Task: estimate the r2SCAN+rVV10 result for antimony telluride (Sb<sub>2</sub>Te<sub>3</sub>) (R-3m) (-1% biaxial strain in the (0001) plane).
Answer: strain energy 1.644 meV/atom and mean biaxial stress (tension positive) -0.783 GPa

Q: What does PBE+D3(BJ) give for InB5P6 (Amm2)?
A: The calculated density is 2.913 g/cm³, the mean NN distance is 1.897 Å, the lattice parameter a is 6.849 Å, the b-axis length is 3.295 Å, the lattice parameter c is 17.92 Å and the average distance from the In site to its 3 nearest neighbors is 2.283 Å.

Task: estimate the MACE-MPA-0+D3(BJ) (machine-learned potential) result for InGaS2 (P-6m2).
Answer: volume 24.1 Å³/atom

Task: estimate the PBEsol result for Al<sub>3</sub>Sn (P6<sub>3</sub>/mmc) (remark: without LO-TO splitting).
Answer: highest optical phonon frequency at Γ 240 cm⁻¹